First-principles data

diamond cubic Si (space group Fd-3m), interstitial Cl, charge 0, spin 1/2, about C2 symmetry, nucleus: Si with 4 Si at 2.35 to 2.36 Å, 3.25 Å from the atom with the most spin, mean of 2 alike
functional: r²SCAN on HSE06 geometries
remark: the cell is far too small for this state; sensitive to the k-mesh; the isotropic part lacks core polarization
²⁹Si isotropic hyperfine coupling constant: -17.6 MHz
²⁹Si anisotropic hyperfine parameter b (with A∥ = a + 2b): 0.56 MHz

theta-alumina (space group C2/m), Ga(Al)–Hf(Al) pair, charge 0, spin 1/2, on the Al site with 4 O at a mean 1.77 Å and the Al site with 6 O at a mean 1.93 Å, about C1 symmetry, nucleus: O with 2 Al at 1.76 to 1.80 Å and 1 Ga at 1.87 Å, 3.24 Å from the atom with the most spin
functional: PBEsol on HSE06 geometries
remark: this charge is never the stable one
isotropic hyperfine parameter a for ¹⁷O: -148 MHz
electron–nuclear dipolar coupling constant T for ¹⁷O (A∥ = A_iso + 2T): -15.3 MHz
¹⁷O quadrupole coupling constant: 4.03 MHz
atomic spin population (Voronoi partitioning): 0.113 electrons

OH-terminated amorphous InGaZnO4 (6.9 OH nm⁻²), band of the O-H stretch of OH bonded to Ga and W (one mode per cell) at the reacting site after the step O-WF5* + H2O → O-WF4(OH)* + HF (earlier: WF6 binds at O-H and loses F as HF), 1.2 nm² supercell
functional: DFT (PBEsol)
remark: not checked against measurements; one small patch, and a learned potential made the glass; the product may have lower forms; rough, from few k-points
infrared intensity per cell, sum of the two in-plane polarizations: 16 km/mol

H-Ge(110) surface with each top Ge atom singly terminated, etch step (*Ge)(*GeH)2GeF + H2O(g) → (*GeH)2GeF(OH) + *GeH (H2O breaking the Ge-Ge back bond), 1.36 nm² supercell
functional: r²SCAN+rVV10
Ge-O distance at the transition state (a bond that the reaction forms): 1.91 Å
Ge-H distance at the transition state (a bond that the reaction forms): 1.84 Å
oxygen–hydrogen separation in the transition state for the bond that breaks: 1.20 Å
scissile Ge–Ge bond length in the transition-state geometry: 3.72 Å
lower bound on the magnitude of the TS imaginary frequency: 698 cm^-1

amorphous In-Ga-Zn oxide (In:Ga:Zn = 2:1:1), Ga atom (bonded to 4 O; 3.23 Å from the defect) at an O vacancy holding one H (charge -1; as H on metal; the missing O was bonded to 3 In and 1 Zn; nearest metals In at 1.8 Å, In at 2.1 Å, Zn at 2.2 Å, In at 2.3 Å and Ga at 3.2 Å)
functional: DFT (r2SCAN)
remark: not checked against measurements; a learned potential made the glass; it may ionize in a larger cell; metals trap two of the electrons, and in HSE06 such forms are almost never as stable as charge +1; without the cell's charged background, about 0.2 eV higher per unit of positive charge; with the core hole its sign may differ
ΔEB(Ga 1s, initial state) with respect to the pristine-film Ga average: 0.09 eV
initial-state Ga 1s core-level binding energy shift relative to the same atom in the defect-free structure: 0.04 eV

borophosphosilicate glass with three B and two P to 14 Si (modelled as Si28B6P4O75), reaction P=O + HCl → P(Cl)-OH of one molecule with one P=O bond, at one 1.45 Å bond picked for a low transition state and for a low product, with the attacked P bonded to 4 O, and the double bond's O to 1 P, at the transition state
functional: r²SCAN+rVV10
remark: the glass is a bond-switching model
partial charge of the attacked phosphorus from Bader analysis: 3.61 e
Bader net atomic charge q(O) of the double-bond oxygen: -1.42 e
partial charge (Bader) on the molecule's Cl: -0.60 e
QTAIM charge of the transferred H atom: 0.69 e

sublimation 2 Pr(C2H12B2N)3(s) → Pr2B12C12H72N6(g) (C2H12B2N has SMILES [BH3-][N+]([BH3-])(C)C), P21/c chain phase, primitive cell of 4 formula units
functional: r²SCAN+rVV10//rev-vdW-DF2
remark: the same calculation in rev-vdW-DF2 missed its lab check on differences between like compounds
solid-to-gas enthalpy change at 298 K: 184.1 kJ/mol

a-GaZnO (Ga:Zn = 2:1), Ga atom (bonded to 5 O; 2.60 Å from the defect) at interstitial H (charge +1; as a hydroxyl; nearest metals Ga at 2.3 Å, Ga at 2.4 Å, Ga at 2.6 Å, Zn at 2.6 Å and Zn at 3.0 Å)
functional: DFT (r2SCAN)
remark: not checked against measurements; a learned potential made the glass; without the cell's charged background, about 0.2 eV higher per unit of positive charge; with the core hole its sign may differ
ΔEB(Ga 1s, initial state) with respect to the pristine-film Ga average: 0.26 eV
initial-state Ga 1s core-level binding energy shift relative to the same atom in the defect-free structure: 0.30 eV

silanol-terminated SiO2(101) in the α-cristobalite structure, αOH = 4.9 OH/nm² (single silanols only), reaction O-Fe(acac)2* + H2O → O-Fe(OH)(acac)* + Hacac (co-reactant's ligand exchange; following O-H* + Fe(acac)3 → O-Fe(acac)2* + Hacac; the grafted Fe is bonded to one O of the surface), surface cell area 1.63 nm²
functional: transition-state theory on HSE06-D3(BJ)//r²SCAN+rVV10
remark: r2SCAN+rVV10 missed its lab check on barriers; a higher saddle may lie on the way; a lower path may exist; the products lie above the transition state
common logarithm of the barrier-crossing frequency per free site, in s⁻¹, from the gas at 1 Torr and 100 °C: -0.5
common logarithm of the barrier-crossing frequency per free site, in s⁻¹, from the gas at 1 Torr and 200 °C: -0.2
common logarithm of the barrier-crossing frequency per free site, in s⁻¹, from the gas at 1 Torr and 300 °C: 0.1
common logarithm of the barrier-crossing frequency per free site, in s⁻¹, from the gas at 1 Torr and 400 °C: 0.2
log₁₀ of the first-order rate constant for reaction from the adsorbed state, in s⁻¹, at 100 °C: 0.9
log₁₀ of the first-order rate constant for reaction from the adsorbed state, in s⁻¹, at 200 °C: 3.4

reaction Rh(MeCp)(chd)* → Rh(cyclo[C(CH2)CHCHCHCH])(chd)* + H* on Rh(211) precovered with 7.3 CO per nm², 1.78 nm² cell, chd: 1,3-cyclohexadiene
functional: r²SCAN+rVV10//rev-vdW-DF2
remark: the same calculation in rev-vdW-DF2 missed its lab check on clean surfaces' barriers; the barrier may be too high, as the path starts above the reactants' lowest state; the slab's lower magnetic state isn't used
activation energy from the adsorbed reactant: 0.32 eV
transition-state energy relative to the gas-phase reactant: -2.58 eV
TS energy shift, covered minus clean surface, gas-referenced: 0.69 eV

intermediate state of parallel-stacked bilayer GaS midway between the AbbA BccB and AbbA CaaC configurations, at 2 GPa vertical pressure, sites listed from the bottom up, capitals for anions
functional: rev-vdW-DF2
remark: not checked against measurements
E − E(AbbA BccB), or H − H(AbbA BccB): 28.63 meV per unit cell
vertical distance between the nearest atomic planes of adjacent layers: 2.961 Å

amorphous In-Zn oxide (In:Zn = 2:1), In atom (bonded to 6 O at 2.08 to 2.41 Å) (the lower in coupling of 2 such), defect-free, quenched sample 7
functional: DFT (r2SCAN)
remark: such values missed their lab check, which had only other elements; a learned potential made the glass
¹¹⁵In NQCC (C_Q): -327 MHz
quadrupole asymmetry parameter η: 0.54